DFT results

Crystal	System	Functional	Result
[Ni(C2H2N3)(C2H3N3)(H2O)4]⁺(aq)	octahedral, triplet, ligand bound by 2 ring N, protonated at ring N; ligand, in any protonation state: 1,2,4-triazole	ωB97M-V/SMD//B3LYP-D4 with no outer waters	HOMO eigenvalue -9.411 eV; E_LUMO (possibly a diffuse state) 0.603 eV; solvation energy ΔE_solv in implicit solvent -320.5 kJ mol⁻¹; dipole moment in the center-of-mass frame 13.30 D
[ZnI2(H2O)2] in water	tetrahedral shape, 2S + 1 = 1	ωB97M-V/SMD//B3LYP-D4 with no outer waters	HOMO eigenvalue -8.925 eV; E_LUMO (possibly a diffuse state) 0.585 eV; solvation energy ΔE_solv in implicit solvent -133.7 kJ mol⁻¹; net dipole moment 14.04 D